DFT results

When MgGeN2 in R3m, rhombohedral is calculated with PBEsol, the min. optical phonon freq. at Γ (imag. as negative) is 150.8 cm⁻¹, the isotropic average of the lattice thermal conductivity tensor at room temperature is 48.47 W/m-K, the basal-plane (⊥ c) lattice thermal conductivity at room temperature is 55.13 W/m-K, the c-axis phonon thermal conductivity κph at room temperature is 35.16 W/m-K and the average κL at room temperature (isotopically pure) is 54.65 W/m-K. When Sr2Mg3O5 in Immm, orthorhombic (+1.6% uniaxial strain along [001], other dimensions held) is calculated with rigid-ion Morse (force field), the min. optical phonon freq. at Γ (imag. as negative) is 61.86 cm⁻¹. We ran HSE06 on MgIrZn2 in I4/mmm and found that its min. optical phonon freq. at Γ (imag. as negative) is 119.6 cm⁻¹. When HfCuSi2 in P4/nmm is calculated with r2SCAN, the min. optical phonon freq. at Γ (imag. as negative) is 108.2 cm⁻¹. When Ba2MgIn3 in Cm is calculated with HSE06, the min. optical phonon freq. at Γ (imag. as negative) is 56.66 cm⁻¹. We ran PBEsol on Li3NbS3Te in R3m, rhombohedral (+2% biaxial strain in the (0001) plane, other dimensions held) and found that its min. optical phonon freq. at Γ (imag. as negative) is 55.91 cm⁻¹, its average high-frequency dielectric constant is 3.499, its orientationally averaged refractive index in the long-wavelength limit is 1.871 and its birefringence (ne − no) is 0.094. We ran PBEsol on Ga5AsSb4 in I-4m2 and found that its min. optical phonon freq. at Γ (imag. as negative) is 44.73 cm⁻¹, its isotropic average of the lattice thermal conductivity tensor at room temperature is 18.39 W/m-K, its basal-plane (⊥ c) lattice thermal conductivity at room temperature is 20.19 W/m-K and its average κL at room temperature (isotopically pure) is 18.72 W/m-K. When YGe2NbO8 in I-4m2, tetragonal is calculated with PET-OMat-S (machine-learned potential), the min. optical phonon freq. at Γ (imag. as negative) is 91.42 cm⁻¹, the isotropic average of the lattice thermal conductivity tensor at room temperature is 8.786 W/m-K, the basal-plane (⊥ c) lattice thermal conductivity at room temperature is 8.007 W/m-K, the c-axis phonon thermal conductivity κph at room temperature is 10.34 W/m-K and the average κL at room temperature (isotopically pure) is 8.838 W/m-K. When Bi2ScAlO6 in R3, rhombohedral (+0.75% biaxial strain in the (0001) plane) is calculated with PBEsol, the min. optical phonon freq. at Γ (imag. as negative) is 75.12 cm⁻¹, the average high-frequency dielectric constant is 6.236, the orientationally averaged refractive index in the long-wavelength limit is 2.497 and the birefringence (ne − no) is -0.075. When Cs2CaCdP2 in P-4m2, tetragonal is calculated with r2SCAN, the min. optical phonon freq. at Γ (imag. as negative) is 54.91 cm⁻¹, the isotropic average of the lattice thermal conductivity tensor at room temperature is 1.341 W/m-K, the basal-plane (⊥ c) lattice thermal conductivity at room temperature is 1.644 W/m-K, the c-axis phonon thermal conductivity κph at room temperature is 0.734 W/m-K and the average κL at room temperature (isotopically pure) is 1.347 W/m-K. When NbWS3Se in P3m1 is calculated with rVV10, the min. optical phonon freq. at Γ (imag. as negative) is 23.01 cm⁻¹. We ran PBEsol on GaAl2P2Sb in I-4m2, tetragonal (+2% biaxial strain in the (001) plane) and found that its min. optical phonon freq. at Γ (imag. as negative) is 72.79 cm⁻¹, its isotropic average of the lattice thermal conductivity tensor at room temperature is 23.01 W/m-K, its basal-plane (⊥ c) lattice thermal conductivity at room temperature is 27.22 W/m-K and its average κL at room temperature (isotopically pure) is 23.60 W/m-K. We ran PET-OMAD-S (machine-learned potential) on Sc3As2 in R-3m, rhombohedral and found that its min. optical phonon freq. at Γ (imag. as negative) is -39.48 cm⁻¹. When Sc4Ga2CN in P-3m1, trigonal is calculated with PET-MAD-S 1.6 (machine-learned potential), the min. optical phonon freq. at Γ (imag. as negative) is 67.30 cm⁻¹. We ran r2SCAN on Na2InGaS4 in I-4, tetragonal (on the lattice of Na2InGaSe4) and found that its min. optical phonon freq. at Γ (imag. as negative) is 74.94 cm⁻¹, its average high-frequency dielectric constant is 4.160, its orientationally averaged refractive index in the long-wavelength limit is 2.040 and its birefringence (ne − no) is 0.029. When TiGeO4 in Cmmm is calculated with PBEsol, the min. optical phonon freq. at Γ (imag. as negative) is 118.7 cm⁻¹, the isotropic average of the lattice thermal conductivity tensor at room temperature is 19.45 W/m-K and the average κL at room temperature (isotopically pure) is 19.78 W/m-K. When CaRuO4 in I41/a (+1% biaxial strain in the (001) plane, other dimensions held) is calculated with PBEsol, the min. optical phonon freq. at Γ (imag. as negative) is 62.82 cm⁻¹. When ScSnTe in P4/nmm (-0.5% biaxial strain in the (001) plane) is calculated with PBEsol, the min. optical phonon freq. at Γ (imag. as negative) is 37.86 cm⁻¹. We ran rev-vdW-DF2 on SbAsO4 in I4_1/a, tetragonal and found that its min. optical phonon freq. at Γ (imag. as negative) is -39.79 cm⁻¹. When Rb2TlRhF6 in Fm-3m, cubic is calculated with B1WC, the min. optical phonon freq. at Γ (imag. as negative) is -70.79 cm⁻¹. We ran HSE06 on NaLiSrBr4 in Cm and found that its min. optical phonon freq. at Γ (imag. as negative) is 35.63 cm⁻¹. We ran r2SCAN on MgZn4SSe4 in I-4m2, tetragonal (on the lattice of CdZn4SSe4) and found that its min. optical phonon freq. at Γ (imag. as negative) is 50.45 cm⁻¹. When Hg4ZnSe2Te3 in R3m, rhombohedral (-1% biaxial strain in the (11-20) plane) is calculated with Stillinger-Weber (force field), the min. optical phonon freq. at Γ (imag. as negative) is 23.78 cm⁻¹. We ran PBEsol on Be2ZnSe3 in Cc, monoclinic (+3.6% biaxial strain in the (001) plane, other dimensions held) and found that its min. optical phonon freq. at Γ (imag. as negative) is 74.90 cm⁻¹, its average high-frequency dielectric constant is 6.514 and its orientationally averaged refractive index in the long-wavelength limit is 2.552. When Ca2InSbO6 in C2/m, monoclinic is calculated with HSE06, the min. optical phonon freq. at Γ (imag. as negative) is 61.45 cm⁻¹. We ran MACE-MPA-0 (machine-learned potential) on Ba2ZrTiS6 in Fm-3m, cubic and found that its min. optical phonon freq. at Γ (imag. as negative) is -88.39 cm⁻¹. When C3BrN in P2_1/m, monoclinic is calculated with HSE06+D3, the min. optical phonon freq. at Γ (imag. as negative) is 25.72 cm⁻¹. When TiMnTe4 in P-3m1, trigonal (at 2 GPa) is calculated with rVV10, the min. optical phonon freq. at Γ (imag. as negative) is 31.58 cm⁻¹. When MoSiC2 in R3m, rhombohedral is calculated with PET-MAD-S 1.6 (machine-learned potential), the min. optical phonon freq. at Γ (imag. as negative) is 175.4 cm⁻¹. We ran LDA on KGaSe2 in I-42d, tetragonal and found that its min. optical phonon freq. at Γ (imag. as negative) is 45.97 cm⁻¹. When Zr3Rh6Fe2Co in C2/m, monoclinic is calculated with r2SCAN (remark: not the ground state; doubtful), the min. optical phonon freq. at Γ (imag. as negative) is 76.73 cm⁻¹. We ran r2SCAN on Ti2N2O in I4/mmm (on the lattice of Zr2N2O) and found that its min. optical phonon freq. at Γ (imag. as negative) is -200.0 cm⁻¹, its average high-frequency dielectric constant is 8.384 and its orientationally averaged refractive index in the long-wavelength limit is 2.895.